Calculated properties

Crystal & Case & Theory & Mean Bader charge of the Cl bonded to it (before the kick) [e] & Mean Bader charge of the Mo bonded to it (before the kick) [e] \\
\hline
initially clean Mo(100) with 7.6 Cl atoms added per nm² & recoil ejection of MoCl from the surface, kick along the outward normal to the group MoCl as a whole with ligands that it shared with its neighbours, which has 9 Mo-Mo, 1 Mo-Cl and 1 Cl-Mo bonds to the surface and whose Mo lies 2.03 Å below the highest atom, 0.79 nm² cell at 0 K & r2SCAN meta-GGA & -0.58 & 0.17 \\